NaHAt in P1̄, #2 was studied in r²SCAN+rVV10, where its theoretical direct band gap equals 3.79 eV, its theoretical band gap with SOC equals 3.06 eV and its theoretical lowest direct bandgap including spin-orbit interaction equals 3.06 eV.
Within HSE, Rb₂NbOF₅ in I4mm, #107 is found to have a theoretical direct band gap of 6.50 eV and a theoretical band gap with SOC of 6.46 eV.
Li5ReO5 in C2/m was studied in HSE, where its theoretical direct band gap equals 1.44 eV.
Within HSE, CrTiTaO6 in P-31c is found to have a theoretical direct band gap of 3.53 eV and a theoretical band gap with SOC of 3.46 eV.